DFT results

| Crystal | Space group | System | Theory | Remark | Result | experimental value |
|---|---|---|---|---|---|---|
| monoclinic NaLaZn<sub>2</sub>Cd<sub>2</sub>P<sub>4</sub> | Pm | +2% uniaxial strain along [010] | GGA-PBEsol | - | strain energy E<sub>s</sub> 2.634 meV atom⁻¹; uniaxial stress (+ tensile, − compressive) 2.120 GPa | - |
| rhombohedral YAl<sub>3</sub>O<sub>6</sub> | R3 | - | GGA-PBE | - | electron effective mass 0.44 m0 | - |
| WZ indium arsenide | - | - | AM05 | doubtful | elastic modulus C<sub>44</sub> 21.28 GPa; Poisson's ratio (Voigt–Reuss–Hill average) 0.299; Vickers hardness (empirical model) 3.781 GPa; aggregate compressional wave velocity V<sub>P</sub> 4.000 km s⁻¹; transverse wave speed c<sub>T</sub> in a polycrystalline solid 2.142 km s⁻¹; θ<sub>D</sub> from elastic constants 232.2 K | InAs (F-43m): Poisson's ratio 0.3, microindentation hardness 3.84 GPa, longitudinal speed of sound 4.28 km/s, transverse speed of sound 2.35 km/s; InAs (sphalerite, F-43m): Debye temperature 249 K |
| orthorhombic ordered In<sub>0.4</sub>Al<sub>0.6</sub>P | Imm2 | - | PET-OMAD-S+D3(BJ) (machine-learned potential) | - | atomic volume 22 A^3/atom | - |